single gas-phase pair of neutral Sc and As atoms, lowest state identified, spin-unrestricted SCF; scalar-relativistic r2SCAN; net number of unpaired spins (1.2 Å apart): 2; net number of unpaired spins (1.3 Å apart): 2; net number of unpaired spins (1.4 Å apart): 2; net number of unpaired spins (1.5 Å apart): 2; net number of unpaired spins (1.6 Å apart): 2; net number of unpaired spins (1.8 Å apart): 0.00
zincblende CdS, tantalum substituting for cadmium; HSE06; emission width at 300 K (hole capture at charge +2): 0.44 eV
cleavage by aqueous H3PO4 of the Si–N bond of Si(NH2)2-NH in cyclic Si(NH2)2NH(SiH2NH), a cluster model for silicon nitride, 3 additional explicit water molecules, 1 M etchant, direct pathway without an adduct, not the lowest path found; r2SCAN-D4/SMD//B3LYP-D4 (remark: this method missed its lab check; rough, as a constrained structure stands in for a saddle; ωB97M-V's Si-N barriers are far below those from measured etch rates); Gibbs energy barrier at 25 °C (largest rise from the reactants or any minimum reached first): 16.8 kJ/mol
otherwise H-covered Si(001)-2×1, reaction Cl* + H* → HCl(g) (recombinative desorption; both atoms leave one Si atom) with both atoms from the first of two neighbouring top atoms that aren't dimerised (SiH-Cl and GeH-H), 2.36 nm² cell; ωB97M-V//r2SCAN+rVV10 (remark: not checked against measurements); reaction energy (to the separated products): 2.50 eV; reaction energy (to the adsorbed products, before desorption): 2.32 eV; desorption energy of the gaseous product: 0.18 eV
diamond-cubic Ge in Fd-3m, Au on Ge's site, net spin 0 μB at charge +1 and 1 μB at charge 0; HSE06 (remark: the spin is unsure; such values missed their lab check); relaxation energy (charge +1, from the geometry of charge 0): 0.05 eV; Huang Rhys factor (charge +1, from the geometry of charge 0): 5.0; effective phonon energy (charge +1, along the +1/0 configuration coordinate): 9 meV; relaxation energy (charge 0, from the geometry of charge +1): 0.06 eV; Huang Rhys factor (charge 0, from the geometry of charge +1): 6.8; effective phonon energy (charge 0, along the +1/0 configuration coordinate): 8 meV
Y-doped rutile TiO2 with 2 Y replacing Ti and 1 O vacancy per 8 formula units, (110) film commensurately strained to a MoO2 substrate, minimum-energy configuration among those examined, C2, ideal rutile axes ordered a ≤ b, single domain, 0 K, all strains held constant; LDA (remark: the same calculation in r2SCAN+rVV10 missed its lab check; the rutile cell is partly reconstructed; functionals give different space groups; for one orientation of the dopants; r2SCAN+rVV10 missed a lab check of how strain shifts anatase's soft mode; undoped rutile TiO2 comes out much too soft); polarization induced by 1 MV/cm (normal to the film, in the softer sense): 0.81 μC/cm²; energy density stored at 1 MV/cm (normal to the film, in the softer sense): 0.41 J/cm³
amorphous-phase La2Si2O7, reaction Si-O + H2O → Si-OH + H-O of one molecule with one Si-O bond, at one 1.64 Å bond picked as typical, with the attacked Si bonded to 4 O, and the leaving O to 1 Si and 2 La at angles of 95° and 118° to the bond, before the molecule comes; r2SCAN+rVV10 (remark: a learned potential made the glass); Bader charge of the attacked Si: 3.22 e; Bader charge of the leaving O: -1.51 e
amorphous Al2O3 with 7.2 OH per nm², etch step *Al + *OH + HCl(g) → *Al-Cl + H2O(g) (HCl turning OH into H2O), 1.11 nm² cell; ωB97M-V//r2SCAN+rVV10 (remark: not checked against measurements; a higher saddle may lie on the way; one patch of a glass that a learned potential made; the saddle covers only a later part of the step; the surface is metastable, as it has a lower form); activation barrier (from the start of the path): 0.18 eV; transition-state energy (relative to the separated reactants): -0.46 eV; overall barrier (largest rise from any state to a later one, desorption included): 0.36 eV